First-principles data

## the aqueous cleavage of the Si-N bond of Si(NHSiH3)3-NH2 (a cluster model of silicon nitride) by HO2⁻ (keeping its O-O bond), 3 further explicit waters, etchant at 1 mol/L, associative path
ωB97M-V/C-PCM//B3LYP-D4 results
remark: this method missed its lab check; the change with temperature is unreliable; ωB97M-V's Si-N barriers are far below those from measured etch rates
log10 of the per-bond transition state theory rate in s⁻¹ at 80 °C in 1 M etchant: 4.3

## prereaction complex for the ligand exchange InF<sub>3</sub>(g) + GeH<sub>4</sub>(g) → InHF<sub>2</sub>(g) + GeH<sub>3</sub>F(g), singlet
ωB97X-D3(BJ) results
scissile In–F bond distance: 1.94 Å
bond order (Mayer) of the In–F bond broken on going from reactants to products: 0.81
scissile Ge–H bond distance: 1.59 Å
bond order (Mayer) of the Ge–H bond broken on going from reactants to products: 0.73
In–H distance (bond formed in the reaction): 2.07 Å
bond order (Mayer) of the In–H bond formed on going from reactants to products: 0.21